Calculated properties

Compound; Symmetry; Case; Theory; Remark; Surface energy γ [J m-2]; measured
AlInGa4As6; Cm; (010) surface, 18.2 Å film; PBEsol; -; 0.7; -
rock-salt ZnO; Fm-3m; (001) surface, 8.7 Å film; rigid-ion Morse (force field); -; 1.0; -
wurtzite AlN(10-10) surface; #186; thickness t = 5.4 Å; PBE+D4; doubtful: it includes the strain energy of another functional's geometry; 2.4; -
CsI; Fm-3m; (110) surface, 13.5 Å film; PET-OMAD-S (machine-learned potential); -; 0.1; -
WTiC2(11-20) surface; #187; thickness t = 3.6 Å; PBEsol; -; 2.3; -
Li3As(11-20) surface; #191; thickness t = 6.8 Å; PBE+D3(BJ); -; 0.8; -
ordered Zr0.5Ti0.5N(11-20) surface; #166; thickness t = 7.8 Å; r2SCAN; -; 2.8; -
InScAl2O6(001) surface; #14; thickness t = 7.7 Å; PBE; -; 1.2; -
In(0001) surface; #194; thickness t = 5.4 Å; WC; doubtful: it includes the strain energy of another functional's geometry; 0.4; In (I4/mmm): mean surface energy = 0.63 J/m² (generally measured just below melting point)
PbSb2O6-type SrSb2O6; P-31m; (11-20) surface, 10.7 Å film; PBE; -; 1.1; -
In2GaP2As(11-20) surface; #156; thickness t = 8.2 Å; SevenNet-0 (machine-learned potential); -; 0.5; -
ordered K0.4Na0.6Cl(100) surface; #139; thickness t = 4.2 Å; PBE+D3; doubtful: it includes the strain energy of another functional's geometry; 0.3; -